Simulation summary

At the rev-vdW-DF2 level, a 2D sheet of Sc2Ge2S5 in P-3m1, #164 (thickness 1 layer) shows a mean electron mass of 0.27 m_e.
At the DFT (r2SCAN) level, WMoIrCo4Cu in Pm shows a density of 13.25 g/cm³, a mean distance to the nearest neighbour of 2.501 Å, a lattice constant a of 5.149 Å, a lattice constant b of 4.162 Å, a lattice constant c of 5.180 Å and a β of the conventional cell of 119.5 °.
According to DFT (r2SCAN), a neutral O interstitial in ilmenite-type ZnTiO3 in R-3 (40-atom cell, from the pure elements) has a defect formation energy of 1.92 eV.
At the DFT (PBEsol) level, a N-on-O substitution (NO) (next to 1 W) in tungsten molybdenum oxide (WMoO6) in P4mm, #99 (8.33% N doping) shows a net spin moment of the cell of 1.075 μB and a largest spin moment on one atom of 0.620 μB.
According to rVV10, a neutral Ge vacancy (next to 2 Se and 1 Te) in Ge4SSe2Te in Pm (32-atom cell, from the pure elements) has a defect formation energy of 1.15 eV.
According to DFT-LDA, the (10-11) surface of Mo2N in R-3m (9.8 Å film) has a density of states within about 0.2 eV of the Fermi level of 0.651 states/eV per atom.
At the HSE06@PBE level, a neutral Sb antisite on the As site (SbAs) in Ga3Al2As2Sb3 in Cm, #8 (supercell size: 30 atoms) shows a calculated widest gap near the Fermi level of 1.065 eV and a calculated gap between filled and empty levels of 1.065 eV.
According to DFT (PBE), Pb substituting for Al in Zr2AlAsTe2 in P-4m2 (1 in 4) (remark: doubtful) has a change in volume per atom of -1.166 %.
According to DFT (PBEsol), Zn substituting for B in PbB2GeO6 in R-3 (1 in 8) has a net spin moment of the cell of 1 μB and a largest spin moment on one atom of 0.095 μB.
According to DFT-LDA, a (0 0 1)-oriented surface of scandium gallium nitride (Sc2GaN3) in I4/mmm, #139 (6.6 Å thick) has an electron affinity of 2.97 eV.
According to PBE+D3(BJ), a Ti-on-Zr substitution (TiZr) in zirconium chloride (ZrCl3) in P6_3/mcm, #193 (1/6 substitution) has a lattice constant a of 6.289 Å, a lattice constant c of 5.961 Å, a mean distance from the doped site to its 6 nearest neighbours of 2.461 Å and a change in volume per atom of -1.206 %.
According to DFT (PBEsol), a (0 1 0)-oriented surface of Ni3AgZn4 intermetallic in Cmmm, #65 (12.0 Å thick) has a mean distance to the nearest neighbour of 2.476 Å, a distance between the film's outermost nuclei of 11.21 Å and a shortest distance between two atoms of 2.406 Å.
At the DFT (PBE) level, an Ag-on-Ir substitution (AgIr) in TaIrCo2 intermetallic in P4/mmm, #123 (1/8 substitution) shows a density of states within about 0.4 eV of the Fermi level of 0.865 states/eV per atom.
According to DFT (r2SCAN), a 2D sheet of aluminum tantalum telluride (AlTaTe4) in P2/m, #10 (2 monolayers) (remark: doubtful: the k-mesh, or the interpolation on it, may be too coarse) has a density of states within about 0.2 eV of the Fermi level of 0.207 states/eV per atom.
According to PET-MAD-S 1.6 (machine-learned potential), a Bi-on-Cd substitution (BiCd) in sphalerite-type CdTe (1/16 substitution) has a substitution energy of 1.67 eV.
At the DFT (PBEsol) level, a neutral Mg antisite on the Ni site (MgNi) (site 2 of 2) in magnesium nickel oxide (MgNi4O5) in R-3m, #166 (supercell size: 40 atoms) (remark: doubtful) shows a density of states within about 0.4 eV of the Fermi level of 0.583 states/eV per atom and a net spin moment of the cell of 19.77 μB.
At the DFT (PBE) level, tin tungsten oxide (SnWO5) in Pmc2_1, #26 (remark: doubtful) shows a hole mass (harmonic mean over directions) of 2.673 m_e.
At the PBE+D3(BJ) level, the (11-20) surface of Sr2NF in R-3m (7.6 Å film) shows a calculated band gap of 0.63 eV.
At the DFT (PBE) level, the orthorhombic PtSi (0 1 0) surface (7.2 Å thick) (remark: doubtful: it includes the strain energy of another functional's geometry) shows a surface energy of 1.50 J/m2.
According to DFT (PBEsol), the (110) surface of B2 CoFe in Pm-3m (9.9 Å film) has a work function of 5.02 eV.
At the DFT-LDA level, the (100) surface of AlCu in C2/m (3.8 Å film) shows a calculated band gap of 0.00 eV. Experiment gives bulk AlCu (body-centered orthorhombic) a band gap of 0 eV (metallic, no gap).
According to rev-vdW-DF2, a Nb-on-W substitution (NbW) (next to 1 As, 5 I and 2 W) in WAsI in Pm, #6 (25% Nb doping) has a density of states within about 0.4 eV of the Fermi level of 0.464 states/eV per atom.
At the HSE06@PBE level, a neutral Ta vacancy (site 1 of 2) in NaLiTa2O6 in R3 (40-atom cell) shows a calculated gap between filled and empty levels of 2.867 eV, a net spin moment of the cell of 1 μB and a largest spin moment on one atom of 0.214 μB.
According to DFT-LDA, the (100) surface of TaNiAl2 in I-4m2 (5.6 Å film) has a work function of 4.55 eV.
According to hybrid DFT (HSE06), a vanadium-on-Cd substitution in CdHgSTe in P3m1, #156 (+0.8% biaxial strain in the (0001) plane (indexed on the ordered cell), 11.1% V doping) has a calculated gap between filled and empty levels of 0.000 eV, a net spin moment of the cell of 3 μB and a largest spin moment on one atom of 2.011 μB.
At the DFT (PBE) level, a neutral Li interstitial in GeSb2SeTe3 in R3m (28-atom cell) shows a calculated widest gap near the Fermi level of 0.338 eV and a calculated gap between filled and empty levels of 0.000 eV.
According to DFT (PBEsol), the (111) surface of Sc3Al in Pm-3m (10.1 Å film) has a density of states within about 0.2 eV of the Fermi level of 1.541 states/eV per atom.
At the r2SCAN+SOC level, a neutral C vacancy (VC) (next to 5 Hf and 1 Ti) in Hf3TiC2N2 in P4mm, #99 (supercell size: 32 atoms) shows a density of states within about 0.4 eV of the Fermi level of 0.296 states/eV per atom.
According to RPBE, the ZnSiN2 (11-20) surface in P3m1, #156 (7.7 Å thick) has an ionization energy of 4.91 eV.
According to DFT (r2SCAN), CaHgGeSb2 in P-6m2, #187 has a density of states within about 0.4 eV of the Fermi level of 0.503 states/eV per atom.
At the DFT-LDA level, a sheet of YSbI6 in R3 (2 layers) shows an electron affinity of 3.83 eV.
According to HSEsol, the Cd2SeTe (11-20) surface in P3m1, #156 (8.8 Å thick) has an electron affinity of 3.76 eV.